the aqueous conversion of [Sn(NO3)(H2O)3]⁺ (roughly square pyramidal, singlet, ligand bound by 2 O) to [Sn(NO3)(H2O)2]⁺ (pyramidal, with the ion at the apex, singlet, ligand bound by 2 O), balanced by liquid water; ligand, in any protonation state: nitrate; ωB97M-V/SMD//B3LYP-D4 with no outer waters (remark: not checked against measurements); standard free energy change ΔG° at 25 °C: 5.6 kJ/mol